Calculated properties

SnSe in #87, (1 1 0) face, d<sub>slab</sub> = 12.1 Å by HSE06 -> ⟨d<sub>NN</sub>⟩ 2.709 Å, extent of the slab's atomic coordinates along the surface normal 11.74 Å, shortest nearest-neighbor distance 2.703 Å
NdFe2Si2 in I4/mmm, (1 0 1) facet, 3.7-Å-thick slab by PBEsol -> ⟨d<sub>NN</sub>⟩ 2.320 Å, extent of the slab's atomic coordinates along the surface normal 3.081 Å, shortest nearest-neighbor distance 2.228 Å
UNI in #129, free-standing 2D crystal, 1-layer-thick film by rVV10 -> ⟨d<sub>NN</sub>⟩ 2.671 Å, out-of-plane distance between the outermost atoms 6.351 Å, lattice constant a 3.942 Å
PtNb<sub>4</sub>Ta<sub>5</sub>, (110)-cut slab, approximately 9 Å thick, {110} in cubic notation, with hafnium replacing the outermost niobium by PBEsol -> ⟨d<sub>NN</sub>⟩ 2.737 Å, out-of-plane distance between the outermost atoms 7.331 Å, nearest-neighbor distance between a substituted site and the rest of the film 2.794 Å
GaHf<sub>2</sub>C in #166, (11-20) face, d<sub>slab</sub> = 9.8 Å by r2SCAN -> ⟨d<sub>NN</sub>⟩ 2.357 Å, extent of the slab's atomic coordinates along the surface normal 8.063 Å, shortest nearest-neighbor distance 2.149 Å
In<sub>3</sub>Pd<sub>2</sub> in #164, (11-20) face, d<sub>slab</sub> = 6.8 Å by r2SCAN -> ⟨d<sub>NN</sub>⟩ 2.736 Å, extent of the slab's atomic coordinates along the surface normal 4.842 Å, shortest nearest-neighbor distance 2.683 Å
Bi<sub>2</sub>Sr<sub>3</sub> in #164, (11-20) face, d<sub>slab</sub> = 14.1 Å by HSE06 -> ⟨d<sub>NN</sub>⟩ 3.351 Å, extent of the slab's atomic coordinates along the surface normal 11.54 Å, shortest nearest-neighbor distance 3.277 Å
IrCoLaGe<sub>2</sub> in #119, (1 0 0) face, d<sub>slab</sub> = 4.1 Å by r2SCAN -> ⟨d<sub>NN</sub>⟩ 2.408 Å, extent of the slab's atomic coordinates along the surface normal 3.310 Å, shortest nearest-neighbor distance 2.364 Å
Pt<sub>3</sub>O<sub>4</sub> in #223, (1 1 1) face, d<sub>slab</sub> = 6.4 Å by r2SCAN -> ⟨d<sub>NN</sub>⟩ 1.936 Å, extent of the slab's atomic coordinates along the surface normal 4.910 Å, shortest nearest-neighbor distance 1.908 Å
Co<sub>3</sub>Ti in #194, (10-10) face, d<sub>slab</sub> = 10.9 Å by r2SCAN (remark: doubtful) -> ⟨d<sub>NN</sub>⟩ 2.442 Å, extent of the slab's atomic coordinates along the surface normal 9.879 Å, shortest nearest-neighbor distance 2.299 Å
TeAsCl in #186, free-standing 2D crystal, 1-layer-thick film by r²SCAN+D3(BJ) -> ⟨d<sub>NN</sub>⟩ 2.737 Å, out-of-plane distance between the outermost atoms 3.148 Å, lattice constant a 3.891 Å
HfV2B6 in P6/mmm, (10-10) surface, 18.2 Å film by r2SCAN -> ⟨d<sub>NN</sub>⟩ 1.927 Å, extent of the slab's atomic coordinates along the surface normal 16.79 Å, shortest nearest-neighbor distance 1.695 Å